DFT results

## t-selenium, ε_biax = +4.5% in the (0001) plane, all other strains zero
LDA results
remark: doubtful: it relaxed to a cell whose proportions differ from the given one's by over 8%
E(ε) − E(0): 13.43 meV atom⁻¹
average in-plane normal stress (+ tensile, − compressive): 2.113 GPa

## BaO3Sn2 (C2/c), under +0.75% shear between [001] and [010]
r²SCAN results
E(ε) − E(0): 0.070 meV atom⁻¹
shearing stress: 0.139 GPa

## rock-salt barium monoxide, +0.5% (001) biaxial strain
PBEsol results
E(ε) − E(0): 0.414 meV atom⁻¹
average in-plane normal stress (+ tensile, − compressive): 0.737 GPa

## zinc-blende boron phosphide, -3.6% [001] uniaxial strain, lateral dimensions fixed
BLYP results
E(ε) − E(0): 16.62 meV atom⁻¹
stress along the uniaxial loading direction (positive for tension): -12.24 GPa

## cubic silicon nitride, +2.4% [001] uniaxial strain
LAK results
E(ε) − E(0): 6.595 meV atom⁻¹
stress along the uniaxial loading direction (positive for tension): 10.63 GPa

## r-boron nitride, -1.5% (0001) biaxial strain
GFN1-xTB (tight binding) results
E(ε) − E(0): 14.63 meV atom⁻¹
average in-plane normal stress (+ tensile, − compressive): -17.48 GPa

## Cd2PbSe4Zn (Pm), +2.4% (001) biaxial strain
PBEsol results
E(ε) − E(0): 4.731 meV atom⁻¹
average in-plane normal stress (+ tensile, − compressive): 1.068 GPa

## HgTe (P42/mnm), +1.5% biaxial strain in the (001) plane, other dimensions held
PBE0 results
E(ε) − E(0): 3.949 meV atom⁻¹
average in-plane normal stress (+ tensile, − compressive): 1.107 GPa

## Ba2O5W (Pnma), +2% [001] uniaxial strain
r²SCAN results
E(ε) − E(0): 2.349 meV atom⁻¹
stress along the uniaxial loading direction (positive for tension): 2.405 GPa

## AuInS2 (R-3m), +2% uniaxial strain along [0001], other dimensions held
PBEsol results
E(ε) − E(0): 6.857 meV atom⁻¹
stress along the uniaxial loading direction (positive for tension): 4.710 GPa

## AsBeLi (P4/nmm), +1.5% (100) biaxial strain
PET-OMat-S (machine-learned potential) results
E(ε) − E(0): 2.959 meV atom⁻¹
average in-plane normal stress (+ tensile, − compressive): 2.085 GPa

## Li2MgSiTe4 (I-42m), -2% [100] uniaxial strain
LDA results
E(ε) − E(0): 0.732 meV atom⁻¹
stress along the uniaxial loading direction (positive for tension): -0.388 GPa

## Mg5S4Te (I-4m2), -2% biaxial strain in the (001) plane
MACE-MPA-0 (machine-learned potential) results
E(ε) − E(0): 2.894 meV atom⁻¹
average in-plane normal stress (+ tensile, − compressive): -0.946 GPa

## F4MgRbTl (I4mm), -1.2% (001) biaxial strain
PET-OMat-S (machine-learned potential) results
E(ε) − E(0): 1.406 meV atom⁻¹
average in-plane normal stress (+ tensile, − compressive): -1.096 GPa

## hexagonal diamond Si (P63/mmc), -0.75% biaxial strain in the (0001) plane
r²SCAN results
E(ε) − E(0): 1.734 meV atom⁻¹
average in-plane normal stress (+ tensile, − compressive): -1.866 GPa

## CaPb2SnTe4 (P2/m), +2.4% uniaxial strain along [001], other dimensions held
r²SCAN results
E(ε) − E(0): 4.274 meV atom⁻¹
stress along the uniaxial loading direction (positive for tension): 1.647 GPa

## NiO2 (nickel dioxide) (P63mc), +1.5% (0001) biaxial strain
vdW-DF-cx results
remark: doubtful: it relaxed to a cell whose proportions differ from the given one's by over 8%
E(ε) − E(0): 5.688 meV atom⁻¹
average in-plane normal stress (+ tensile, − compressive): 6.070 GPa

## CrAs2 (chromium diarsenide) (C2/m), +4.5% [001] uniaxial strain, lateral dimensions fixed
PET-OMat-S (machine-learned potential) results
E(ε) − E(0): 21.29 meV atom⁻¹
stress along the uniaxial loading direction (positive for tension): 9.093 GPa

## La3CuSnSe7 (P63), +1.2% biaxial strain in the (0001) plane
r²SCAN results
E(ε) − E(0): 1.746 meV atom⁻¹
average in-plane normal stress (+ tensile, − compressive): 0.887 GPa

## Al2Se2Te (I41md), -3% [100] uniaxial strain
PET-OMAD-S (machine-learned potential) results
E(ε) − E(0): 4.136 meV atom⁻¹
stress along the uniaxial loading direction (positive for tension): -1.477 GPa

## LiNbO3-type zinc metastannate, +4.5% [1-100] uniaxial strain
r²SCAN results
E(ε) − E(0): 15.89 meV atom⁻¹
stress along the uniaxial loading direction (positive for tension): 9.911 GPa

## orthorhombic barium disilicide, -0.8% (010) biaxial strain
SG4 results
E(ε) − E(0): 0.799 meV atom⁻¹
average in-plane normal stress (+ tensile, − compressive): -0.556 GPa

## O6SbScZn2 (R3), +2.4% [0001] uniaxial strain
LDA results
E(ε) − E(0): 3.734 meV atom⁻¹
stress along the uniaxial loading direction (positive for tension): 4.640 GPa

## cubic magnesium silicide, -3.6% [001] uniaxial strain
SCAN results
E(ε) − E(0): 10.94 meV atom⁻¹
stress along the uniaxial loading direction (positive for tension): -4.600 GPa